DFT results

One impact of a neutral 5 eV F atom on p(2×2)-reconstructed clean Si(100) with buckled dimers (at normal incidence, lateral offsets 1.79 Å from Si at the top and 0.84 Å from Si 1.4 Å down from the top, surface at 0 K) was studied in r²SCAN (remark: not checked against measurements; one trajectory, not a mean; too near zero to tell its sign), where its post-impact energy change, relaxed slab holding the F plus departed species at rest, referenced to the pristine slab plus free projectile equals -0.59 eV. Interstitial Cl in rhombohedral Bi2Se3 (space group R-3m) was studied in HSE, where its closest chlorine–selenium distance, charge state +1 equals 2.66 Å.